First-principles data

Co3Sr/amorphous Al2O3 interface by r²SCAN (remark: a learned potential made the glass) -> metal work function after separation from the dielectric 2.640 eV, unrelaxed work of separation 1.934 J/m^2
largely disordered Pb3Al on amorphous ZrO2 with 7 O/nm² between them by r²SCAN (remark: a learned potential made the glass) -> metal work function after separation from the dielectric 4.657 eV
crystalline VAlN2/amorphous ZrO2 interface, interfacial oxygen 2 nm⁻² by r²SCAN (remark: a learned potential made the glass) -> metal work function after separation from the dielectric 4.946 eV, unrelaxed work of separation 4.366 J/m^2
crystalline Ti3Zr/amorphous Al2O3 interface by r²SCAN (remark: a learned potential made the glass) -> metal work function after separation from the dielectric 3.766 eV, unrelaxed work of separation 3.750 J/m^2